{"compound": "tetragonal Ca₂PtZn₄Ge₃ (calcium platinum zinc germanide)", "space_group": "P-4m2", "method": "r2SCAN meta-GGA", "intensity reflection coefficient at 450 nm [%]": 51, "intensity reflection coefficient at 550 nm [%]": 48, "intensity reflection coefficient at 633 nm [%]": 46, "intensity reflection coefficient at 650 nm [%]": 44}
{"compound": "monoclinic Sr₃Ag₂As₄ (strontium silver arsenide)", "space_group": "C2/m", "method": "r²SCAN+rVV10", "intensity reflection coefficient at 450 nm [%]": 42, "intensity reflection coefficient at 550 nm [%]": 41, "intensity reflection coefficient at 633 nm [%]": 38, "intensity reflection coefficient at 650 nm [%]": 37}
{"compound": "orthorhombic La2 N3 Si1", "space_group": "Cmce", "method": "r2SCAN meta-GGA", "intensity reflection coefficient at 450 nm [%]": 19, "intensity reflection coefficient at 550 nm [%]": 12, "intensity reflection coefficient at 633 nm [%]": 10, "intensity reflection coefficient at 650 nm [%]": 11}
{"compound": "orthorhombic intermetallic ZrPd₆Au₅", "space_group": "Cmmm", "method": "r2SCAN meta-GGA", "intensity reflection coefficient at 450 nm [%]": 59, "intensity reflection coefficient at 550 nm [%]": 59, "intensity reflection coefficient at 633 nm [%]": 58, "intensity reflection coefficient at 650 nm [%]": 58}
{"compound": "monoclinic C1 Lu2 Os2 Si2", "space_group": "C2/m", "method": "r2SCAN meta-GGA", "intensity reflection coefficient at 450 nm [%]": 45, "intensity reflection coefficient at 550 nm [%]": 41, "intensity reflection coefficient at 633 nm [%]": 45, "intensity reflection coefficient at 650 nm [%]": 46}
{"compound": "tetragonal TmNi₁₀Si₂ (thulium nickel silicide)", "space_group": "P4/nmm", "method": "r2SCAN meta-GGA", "intensity reflection coefficient at 450 nm [%]": 59, "intensity reflection coefficient at 550 nm [%]": 61, "intensity reflection coefficient at 633 nm [%]": 61, "intensity reflection coefficient at 650 nm [%]": 61}
{"compound": "tetragonal intermetallic Sr₂Cu₃AuGa₄", "space_group": "P-4m2", "method": "r2SCAN meta-GGA", "intensity reflection coefficient at 450 nm [%]": 64, "intensity reflection coefficient at 550 nm [%]": 72, "intensity reflection coefficient at 633 nm [%]": 75, "intensity reflection coefficient at 650 nm [%]": 75}
{"compound": "cubic intermetallic ScMo₂Al", "space_group": "F-43m", "method": "r2SCAN meta-GGA", "intensity reflection coefficient at 450 nm [%]": 50, "intensity reflection coefficient at 550 nm [%]": 47, "intensity reflection coefficient at 633 nm [%]": 55, "intensity reflection coefficient at 650 nm [%]": 55}